At the r2SCAN+U level, CrO6SbY [#9] shows an altermagnetic (AM) stabilisation energy ΔE = min(E_non-AM) − min(EAM) of -2.2 meV per magnetic atom.
At the r2SCAN+U level, Cu2Ni5O8 [I4/m] shows an altermagnetic (AM) stabilisation energy ΔE = min(E_non-AM) − min(EAM) of -68.9 meV per magnetic atom.
According to r2SCAN+U, VTcO4 [I41md] has an altermagnetic (AM) stabilisation energy ΔE = min(E_non-AM) − min(EAM) of -2.0 meV per magnetic atom.
According to r2SCAN+U, Fe3O10SiTi2 [#1] has an altermagnetic (AM) stabilisation energy ΔE = min(E_non-AM) − min(EAM) of -6.9 meV per magnetic atom.